rhombohedral Al₂CO in R3̄m; optB86b-vdW (remark: doubtful: it includes the strain energy of another functional's geometry); E_form -1.42 eV atom⁻¹
tetragonal MgZnSi₂P₄ in I4̄; DFT-PBEsol; E_form -0.35 eV atom⁻¹